{"formula": "gas-phase dissociative ionization e⁻ + Fe(dmbd)(CO)3 → Fe(CO)3⁺ + dmbd + 2 e⁻", "case": "dmbd: 2,3-dimethylbutadiene", "xc": "B2GP-PLYP-D3(BJ)//ωB97X-D3(BJ)", "remark": "not checked against measurements", "reaction threshold energy from thermochemistry at 0 K [eV]": 11.11}
{"formula": "Ge vacancy with added H near the interface of pseudomorphic Si0.5Ge0.5 on Si(001)", "case": "3.5 Å deep in Si0.5Ge0.5, measured from interface 1", "xc": "DFT-HSE06", "remark": "one site in one model; not checked against measurements", "binding energy (positive if bound) relative to interstitial H 8.1 Å into the Si0.5Ge0.5, Fermi level at mid-gap of Si0.5Ge0.5 [eV]": 2.01, "Eb (positive = bound) vs. H_i at 8.1 Å depth in Si0.5Ge0.5, EF = E_CBM of Si0.5Ge0.5 [eV]": 1.38}
{"formula": "the reaction HI* → H* + I* on Al-terminated γ-TiAl(110) precovered with 7.3 I per nm²", "case": "1.37 nm² cell", "xc": "harmonic transition-state theory on optB88-vdW//rev-vdW-DF2", "remark": "the same calculation in rev-vdW-DF2 missed its lab check on clean surfaces' barriers; the layer has a lower arrangement that the search missed; the surface itself rearranges; counts from the reactant's rearranged layer; the search may have missed a lower arrangement of the layer; may include a further rebuilding of the surface", "log10 of the reactive uptake coefficient at 300 °C, excluding site blocking by the layer": -2.7}
{"formula": "(-111) surface of monoclinic HfO2, hydroxylated with 2.3 terminal and 2.3 bridging OH per nm²", "case": "reaction O-TaCl4* + H2O → O-TaCl3(OH)* + HCl (co-reactant's ligand exchange; following O-H* + TaCl5 → O-TaCl4* + HCl; the grafted Ta is bonded to two O of the surface), computational cell spanning 1.31 nm^2", "xc": "HSE06-D3(BJ)//r²SCAN+rVV10", "remark": "the reference surface relaxed to a lower form; the saddle covers only part of the step; the surface rearranged as it relaxed", "calculated band gap of the thin slab at the transition state (surface states included) [eV]": 4.47}
{"formula": "regular Si-N bond near the nitrided SiO2/4H-SiC interface on the polar faces", "case": "1.2 Å into the 4H-SiC from interface 2, the C face, (000-1), of 4H-SiC against nitrided SiO2, total charge 0, reaction: among the atoms of Si-N + H2O, a step that breaks O-H and forms N-H and Si-O", "xc": "DFT-r2SCAN", "remark": "one path at one site in one model; a more direct path may be much lower; not checked against measurements", "transition-state energy relative to the isolated neutral site and gas-phase H2O [eV]": 1.38}
{"formula": "H-terminated GaN(000-1)", "case": "reaction AlCH3(g) → AlCH3* (adsorption of a growth species), 0.75 ML H coverage, 1.05 nm² surface cell", "xc": "RPBE//r²SCAN+rVV10", "remark": "not checked against measurements", "energy of the adsorbed system relative to the separated surface and adsorbate [eV]": -0.91}
{"formula": "oxygen-vacancy–hydrogen complex near the interface of an amorphous HfO2 film on amorphous Al2O3", "case": "z = 0.1 Å into amorphous Al2O3, with z = 0 at interface 1", "xc": "DFT-HSE06", "remark": "one site in one model", "shortest interatomic distance from the H atom to a bonded neighbour, Al, charge state 0 [Å]": 1.831, "intrinsic atomic orbital (IAO) partial charge of H in charge state 0 [e]": -0.25, "largest atomic Hirshfeld spin population, on Hf, charge state 0 [Bohr magnetons]": 0.43}
{"formula": "bare GaSb(110)", "case": "etch step CH2F2(g) → CH2F (on 1 Sb) + F (on 1 Ga) (CH2F2 breaking its C-F bond), 1.58 nm² cell", "xc": "r²SCAN+rVV10", "remark": "charges from the smooth valence density", "q_Bader(reacting Ga) at the TS [e]": 0.64, "q_Bader(reacting C) at the TS [e]": 0.71, "q_Bader(reacting F) at the TS [e]": -0.68}
{"formula": "germanium (Ge)", "case": "pair made of a single vacancy and a substitutional P impurity (VGe–PGe), ground-state structure at each charge state q", "xc": "DFT-HSE06", "formation energy change ΔE_form at the VBM for defect charge -2 and a -1.5% hydrostatic change in cell volume [meV]": -154, "formation energy change ΔE_form at the VBM for defect charge -2 and a +1.5% hydrostatic change in cell volume [meV]": 131, "E_f(ε) − E_f(0) for charge state q = -2 with EF at the VBM, biaxial strain ε = -2% in the (001) plane, most favorable orientation [meV]": -611, "E_f(ε) − E_f(0) for charge state q = -2 with EF at the VBM, biaxial strain ε = +2% in the (001) plane, most favorable orientation [meV]": -234, "E_form(ε = -1%) − E_form(ε = 0), uniaxial σ ∥ [110], q = -2, EF = EV, lowest-energy orientation [meV]": -290, "E_form(ε = +1%) − E_form(ε = 0), uniaxial σ ∥ [110], q = -2, EF = EV, lowest-energy orientation [meV]": -75}
{"formula": "vacuum-separated ZrO2 (011) slab containing 8 cation planes and constructed from the non-centrosymmetric orthorhombic structure (space group Pca2_1)", "case": "polar axis [001], no adsorbates", "xc": "r²SCAN+rVV10", "remark": "the same calculation in HSE06 missed its lab check; it may have no barrier to the lower form; only metastable; the k-mesh can miss a band edge", "depth of the bulk valence band maximum below the vacuum level of the positive polar face [eV]": 5.34, "bulk-based ionization potential (IP) of the negative polar face [eV]": 7.05}
{"formula": "solid Al2(hmds)2(Me)2(NH2)2", "case": "molecular crystal, SG P21/c, 2 f.u./primitive cell, hypothetical packing modeled on the Ga analog", "xc": "rev-vdW-DF2", "average Al-N bond distance [Å]": 1.924, "average Al-C bond distance [Å]": 1.978, "shortest nonbonded H...H distance between molecules [Å]": 2.13, "shortest intermolecular C···H distance [Å]": 2.79, "shortest nonbonded C...C distance between molecules [Å]": 3.79}
{"formula": "the gas-phase ion-pair formation e⁻ + TeMePh → TePh⁻ + CH3⁺ + e⁻", "xc": "PBE0-D3(BJ)//ωB97X-D3(BJ)", "remark": "not checked against measurements", "reaction threshold energy from thermochemistry at 0 K [eV]": 10.10}
{"formula": "the reaction TaI5* → TaI4* + I* on Al-terminated Al3Ta(110) precovered with 5.7 I per nm²", "case": "1.4 nm² cell", "xc": "rev-vdW-DF2", "remark": "this method missed its lab check on clean surfaces' barriers; the layer rearranges into a higher form than its reference, and a lower one may exist; no saddle was found on the path; it binds differently on the clean surface", "E_max(covered) − E_max(clean) along the proposed path, each referenced to the gas [eV]": 2.46}
{"formula": "low quartz (silicon dioxide)", "case": "pair made of Si-site Zr and Si-site As (ZrSi–AsSi), N↑ − N↓ equivalent to 0 μB at q = +1 and 1 μB at q = 0", "xc": "DD-r²SCAN", "remark": "one charge is never the lowest (negative U); one vibration describes it poorly; such barriers missed their lab check, and real ones can be far lower", "classical barrier to hole trapping by the defect in charge state 0, from configuration-coordinate curves [eV]": 1.45, "non-radiative hole-capture barrier by Marcus theory, starting from charge state 0 [eV]": 0.63}
{"formula": "the reactant complex of the gas-phase abstraction Ir(EtCp)(CO)2 + NH2 → Ir(cyclo[C(CHCH3)CHCHCHCH])(CO)2 + NH3", "case": "doublet", "xc": "PW6B95-D3(BJ)//ωB97X-D3(BJ)", "remark": "not checked against measurements", "enthalpy change from the free reactants at 298 K [kJ mol⁻¹]": -19.5}
{"formula": "unsupported 6-cation-layer ZrO2 (-111) slab cleaved from the monoclinic P21/c phase", "case": "lutetium doping in the second cation plane, 2 Lu in place of Zr plus 1 O vacancy per 44 Å², bare surfaces", "xc": "PBEsol on r²SCAN+rVV10 geometries", "remark": "not checked against measurements; includes a move of the O vacancy to the surface", "solution energy of lutetium for host + bixbyite Lu2O3 → Lu-doped host + monoclinic ZrO2 [eV per Lu]": 0.144, "ΔE_vac(doped) − ΔE_vac(undoped) with ΔE_vac taken as dopant-side face minus far face [eV]": -0.66}
{"formula": "an adlayer of atomic C on Ir(100)", "case": "1.19 nm² cell", "xc": "r²SCAN+rVV10//rev-vdW-DF2", "remark": "the surface itself rearranges; lies above a mixture of thinner and denser layers in rev-vdW-DF2; may be far too high, as forms that rebuild the surface were set aside", "average formation energy per adsorbate at a coverage of 13.4 nm⁻², relative to gas-phase CH4 and H2 [eV]": 1.93}
{"formula": "the gas-phase dissociation Hf(NMe2)3(OAc) → Hf(NMe2)3 + OAc", "xc": "r²SCAN-D4//ωB97X-D3(BJ)", "remark": "not checked against measurements", "bond cleavage energy at 0 K [eV]": 5.49}
{"formula": "amorphous In-Zn-O with In:Zn = 1:3", "case": "O atom (neighbours Zn at 1.92 Å (which has 4 O), Zn at 1.95 Å (3 O), Zn at 1.98 Å (4 O), Zn at 2.05 Å (4 O); 2.71 Å from the defect) at an O vacancy (charge 0; the missing O was bonded to 1 In and 3 Zn; nearest metals Zn at 1.5 Å, Zn at 1.5 Å, In at 2.1 Å, Zn at 2.5 Å and Zn at 3.0 Å), spectrum broadened by 1 eV, photon energies calibrated using the experimental ZnO peak", "xc": "r²SCAN with half a core hole", "remark": "such values missed their lab check; a learned potential made the glass; it may ionize in a larger cell", "O K-edge absorption threshold (taken at a cross-section of 0.25 Mb) [eV]": 531.57, "normalized first moment of the O K-edge XAS spectrum over 528–548 eV [eV]": 538.70, "energy of the 1st of 2 peaks in the oxygen K-edge X-ray absorption spectrum [eV]": 537.2, "O K-edge absorption peak energy (2nd of 2 peaks) [eV]": 544.8}
{"formula": "AlN(10-10), with one OH on each top Al and one H on each top N", "case": "recoil ejection of H from the surface, kick along the outward normal to the H atom, which has 1 H-O bond to the surface and is outermost, 0.93 nm² cell at 0 K, one trajectory after a recoil of 6.419 eV", "xc": "r²SCAN molecular dynamics", "ΔPE at 1.61 fs [eV]": 1.74, "ΔPE at 3.69 fs [eV]": 4.09, "ΔPE at 7.36 fs [eV]": 5.25, "ΔPE at 15.4 fs [eV]": 5.60, "ΔPE at 23.04 fs [eV]": 5.62, "ΔPE at 32.24 fs [eV]": 5.58}
{"formula": "aqueous cleavage of the Hf-O bond of Hf(OH)3-OZr(OH)3 (a cluster model of doped or mixed HfO2) by acid hydrolysis with H3O⁺", "case": "3 more waters included explicitly, 1 mol dm⁻³ etchant, proceeds by hydrolysis", "xc": "LC-ωPBE-D3(BJ)/SMD//B3LYP-D4", "remark": "this method missed its lab check; a lower path may exist; the metal has fewer neighbors than in many solids, so may react far more easily than its film; the metal may hold too few waters; ωB97M-V's barriers on metals are below measured ones; forms with a further bridge, which can be much lower, were left out", "log10 of the per-bond transition state theory rate in s⁻¹ at 25 °C in 1 M etchant": 1.3}
{"formula": "aqueous conversion of [Ag(NO3)(OH)(H2O)]⁻ (T-shaped, singlet, ligand bound by 1 O) to [Ag(NO3)(OH)]⁻ (linear, singlet, ligand bound by 1 O)", "case": "balanced by liquid water; ligand, in any protonation state: nitrate", "xc": "ωB97M-V/SMD//B3LYP-D4 with 12 explicit outer waters and a learned potential's vibrations", "remark": "not checked against measurements; unsure by about 10 kJ/mol", "ΔG°(25 °C) [kJ mol⁻¹]": 3.0}
{"formula": "cubic Y2O3", "sg": "Ia-3", "case": "Bi on Y's site, on the Y site with 6 O neighbours at a mean 2.28 Å, net spin 0 μB at charge +2 and 1 μB at charge +1", "xc": "DFT-r2SCAN", "remark": "one charge is never the lowest (negative U); the host also self-traps holes; such energies were too low in their lab check", "vertical photoluminescence energy for hole capture at charge +1 [eV]": 0.05, "vertical hole photoionization energy of the defect in charge state +2 [eV]": 2.42}
{"formula": "bare NiAl(110) surface", "case": "C atom (in a molecule with no bond to the surface; bonded to 3 H and Pt; one of 3 alike) of intact adsorbed Pt(MeCp)Me3, adsorbate coverage of 1.08 per nm²", "xc": "RPBE ΔSCF on r²SCAN+rVV10 geometries", "remark": "its lab check passed, but had no case like this; the hole is probably overscreened in this small cell; a charge-transfer final state, so the main line may lie higher", "binding energy of the C 1s photoemission line (zero at the Fermi level, calibrated using one measured line) [eV]": 284.13}
{"formula": "hafnium zirconate (HfZrO4)", "sg": "Pc", "case": "pair made of Hf-site Sc and O-site N (ScHf–NO), polar orthorhombic phase, Hf and Zr in alternate (001) planes, charge 0, on the O site with 2 Hf at 2.04 to 2.13 Å and 1 Zr at 2.17 Å, atom: O with 1 N at 1.52 Å, 1 Sc at 2.02 Å and 1 Zr at 2.13 Å, 1.5 Å from the defect", "xc": "HSE06 ΔSCF on r²SCAN geometries", "remark": "such values missed their lab check", "oxygen 1s core-electron binding energy minus its value at the same site in the defect-free lattice [eV]": 1.47, "O 1s core-level shift with respect to the site-averaged pristine bulk value [eV]": 1.23}
{"formula": "a-InGaZnO4 (cooling rate 3 K/ps)", "case": "O atom (neighbours Zn at 1.92 Å (which has 4 O), In at 2.07 Å (4 O), In at 2.12 Å (6 O), Zn at 2.16 Å (3 O); 2.67 Å from the defect) at an O vacancy with one H 2.2 Å away (charge -1; as H on metal; the missing O was bonded to 1 In, 1 Ga and 2 Zn; the metals nearest to the vacant site are Ga at 1.7 Å, Zn at 1.8 Å, Zn at 2.3 Å, In at 2.4 Å and Zn at 2.9 Å)", "xc": "HSE06 ΔSCF on r²SCAN geometries", "remark": "not checked against measurements; a learned potential made the glass; metals trap two of the electrons, and in HSE06 such forms are almost never as stable as charge +1; without the cell's charged background, about 0.2 eV higher per unit of positive charge", "O 1s core-level binding energy shift relative to the O average in the defect-free film [eV]": -0.07}
{"formula": "gallium(III) phosphide (GaP)", "case": "Ga-site Re (ReGa), N↑ − N↓ equivalent to 0 μB at q = 0 and 1 μB at q = -1", "xc": "DFT-HSE06", "mass-weighted displacement ΔQ between charge states 0 and -1 [amu^½ Å]": 2.13, "peak atomic displacement for the 0/-1 charge-state pair [Å]": 0.13}
{"formula": "AbA–CaC–BcB–CbC–BcB-stacked 5-layer MoS2", "case": "sites labeled bottom to top, uppercase for anions and lowercase for cations", "xc": "rev-vdW-DF2", "remark": "not checked against measurements; this method probably binds layers somewhat too strongly", "areal binding energy per interlayer interface [meV/Å²]": 22.71}
{"formula": "N on O's site near the interface of amorphous Al2O3 on amorphous InGaZnO4", "case": "2.7 Å into the amorphous InGaZnO4 from interface 2, at a site bonded to 1 Ga + 2 In + 1 Zn, Fermi level at the VBM of amorphous InGaZnO4, against N2 molecules and O2 molecules", "xc": "HISS", "remark": "one site in one model; the defect moves or rebonds away from this site; not converged with the cell's size; an unsure charge correction; not checked against measurements", "E_form(q = +5) [eV]": -8.23, "E_form(q = +4) [eV]": -6.60}
{"formula": "decomposition of adsorbed Si2H6 to adsorbed SiH3SiH2 and adsorbed H on silicon-terminated NiSi2(111) with 15.6 preadsorbed silicon atoms per square nanometer", "case": "periodic surface cell of 1.15 square nanometres", "xc": "RPBE//rev-vdW-DF2", "remark": "the reactant is unbound in this method, so this means little", "forward barrier Ea,fwd, referenced to the adsorbed reactant [eV]": 0.83}
{"formula": "amorphous In-Ga-O with In:Ga = 1:5", "case": "Ga atom (with a share of the trapped electrons; neighbours O at 1.89, 2.00 and 2.04 Å; nearest metal Ga at 2.83 Å; 1.51 Å from the defect) at an O vacancy (charge 0; the missing O was bonded to 4 Ga; nearest metals Ga at 1.5 Å, Ga at 2.0 Å, Ga at 2.3 Å, Ga at 2.4 Å and Ga at 3.3 Å)", "xc": "r²SCAN ΔSCF", "remark": "not checked against measurements; a learned potential made the glass", "Ga 2p core-level binding energy shift relative to the Ga average in the defect-free film [eV]": -0.77}
{"formula": "hafnium orthosilicate (HfSiO4)", "sg": "I41/amd", "case": "Sb interstitial (Sb_i), in the most stable geometry along its diffusion pathway", "xc": "DFT-PBEsol", "remark": "a rival form or path lies close; not checked against measurements", "lowest principal elastic dipole moment at charge +3 and EF = Ev (positive sign: defect expands the lattice) [eV]": 22.5, "elastic dipole tensor, middle principal component, q = +3, EF at VBM, positive if the defect expands the lattice [eV]": 33.2, "maximum principal elastic dipole, charge +3, EF − E_VBM = 0 (positive for expansion) [eV]": 42.1}